First-principles data

rev-vdW-DF2//r²SCAN+rVV10 predicts that the ligand transfer F* + Zn(CH3)2 → CH3* + ZnF(CH3), which hands CH3 to a top Al atom (originally bonded to 2 O and 2 F) on fluorinated α-Al2O3 (0001) surface with an F coverage of 10.2 nm⁻² (lateral cell area of 1.37 nm²) (remark: r2SCAN+rVV10 missed its lab check on barriers; a more strongly bound state lies off this path; the starting site has a lower form) has an overall barrier (largest rise from any state to a later one, desorption included) of 0.92 eV.
DD-r²SCAN predicts that Be_i migration in zinc-blende ZnS (F-43m, No. 216) (path: the lowest for long-range travel, charge +2) (remark: not checked against measurements) has a migration barrier of 1.39 eV, a migration volume (positive if pressure raises the barrier) of 1.3 Å³, a slope of the migration barrier with tensile biaxial strain in the (001) plane (minimum over orientations) of -14 meV/%, a slope of the migration barrier with tensile biaxial strain in the (001) plane (maximum over orientations) of 3 meV/%, a slope of the migration barrier with tensile strain under uniaxial stress along [110] (minimum over orientations) of -27 meV/% and a slope of the migration barrier with tensile strain under uniaxial stress along [110] (maximum over orientations) of 22 meV/%.
r2SCAN predicts that an O atom (bonded to 2 In, 1 Ga and 1 Zn; 3.08 Å from the defect) at an O vacancy holding two H (charge +2; as one H on metal and a hydroxyl; the missing O was bonded to 2 Ga and 1 Zn; nearest metals Ga at 1.7 Å, Zn at 2.1 Å, Ga at 2.9 Å, Ga at 3.1 Å and Zn at 3.3 Å) in amorphous 1:2:1 indium-gallium-zinc oxide (remark: not checked against measurements; a learned potential made the glass; includes a lasting rearrangement of the glass; without the cell's charged background, about 0.2 eV higher per unit of positive charge; with the core hole its sign may differ) has an initial-state O 1s binding-energy shift (relative to its element's mean in the defect-free film) of 0.31 eV and an initial-state O 1s binding-energy shift (relative to the same atom without the defect) of 0.38 eV.
r²SCAN+rVV10 gives a surface N atom (bonded to 3 Al, and to Al of the adsorbate; level with the adsorbate-free surface's top heavy atom; one of 2 alike) beside reacted AlEt3 (split into C4H10Al (on Al and N) and C2H5 (on Al)) on AlN(10-10) (clean surface) (θ = 1.08 nm⁻²) (remark: other products may be lower) a shortest bond length N-Al of 1.86 Å, a longest bond length N-Al of 1.88 Å and a bond length N-Al (to the adsorbate) of 1.92 Å.
RPBE//rev-vdW-DF2 predicts that AlH2(N,N′-dimethylacetamidinate) adsorbed on Al/Ru-terminated RuAl(110) (Me-amd: N,N'-dimethylacetamidinate) (remark: the same calculation in rev-vdW-DF2 missed its lab check) has an adsorption energy (negative if bound) of -3.06 eV and a formation energy (against Al(s), CH4(g), NH3(g) and H2(g)) of 1.92 eV.
r²SCAN molecular dynamics gives one impact of a neutral 50 eV Ar atom on chlorinated monoclinic HfO2(-111) with 2.3 terminal and 6.9 bridging Cl per nm² (incident along the normal, aimed at a point 0.1 Å from the highest Hf atom, on a line that passes 0.10 Å from Hf at the top and 1.27 Å from O 1.5 Å below the top, slab at 0 K) (remark: one trajectory, not a mean) a kinetic energy of the atoms that stay (at the run's end, after 473 fs) of 8.16 eV, a gain in potential energy (at the run's end, after 473 fs) of 9.25 eV and an energy carried off by the damping that stands for the surrounding solid (at the run's end, after 473 fs) of 13.19 eV.
rev-vdW-DF2 gives AlH(CH3)2I adsorbed on Al/Cu-terminated η2-CuAl(001) (axes b < c < a) (remark: this method missed its lab check) a formation energy (against Al(s), CH4(g), HI(g) and H2(g)) of -1.64 eV.
PBE0-D3(BJ)//ωB97X-D3(BJ) predicts that the gas-phase dissociative electron attachment e⁻ + SnMe3(NiPr2) → SnMe2(NiPr2)⁻ + CH3 (remark: not checked against measurements) has a thermochemical threshold energy at 0 K of 1.07 eV.
r²SCAN on r²SCAN+rVV10 geometries predicts that the reaction Ta-O + HCl → Ta-Cl + H-O of one molecule with one Ta-O bond in Ta2O5 with an amorphous structure (at the bond with the lowest TS energy found) (remark: barely checked against measurements; a learned potential made the glass; probably about 0.2 eV too low, to judge by coupled cluster on molecules; the search is unsure in glasses with a metal; the molecule may have easier ways to react; the attacked bond doesn't fully break; a higher saddle may lie on the way) has an activation barrier (from the molecule's lowest state beside the bond) of 0.24 eV.
TASK predicts that substitutional Ga on an Hf site near the amorphous HfO2/amorphous InGaZnO4 interface (distance to interface 2 = 5.9 Å, in a-HfO2, O coordination number 7) (remark: one site in one model; involves a charge at which the stack's own anions bond to each other; the same calculation in HSE06 missed its lab check) has an effective correlation energy U (charge 0) of -0.72 eV.
r²SCAN+rVV10 predicts that initially clean m-WO3(001) after O → 2 F exchange at 5.5 O sites per nm² (lateral cell area of 1.08 nm²) (remark: a rebuilt layer, which a real surface needn't reach; from a provisional projection) has a mean ICOHP of the intact back bonds to O before the modification (surface W bonded to 2 F of the added atoms) of -7.03 eV and a mean ICOHP of the intact back bonds to O after the modification (surface W bonded to 2 F of the added atoms) of -7.26 eV.
PBEsol on r²SCAN geometries gives an Ir atom dissolved interstitially in amorphous Si2N2O (averaged over the lowest-energy site in each cell) (remark: not checked against measurements; a learned potential made the glass; the guest binds to a flaw of the glass in some cells; this method may prefer other sites) a transition level above valence band (+1/0) of 0.28 eV.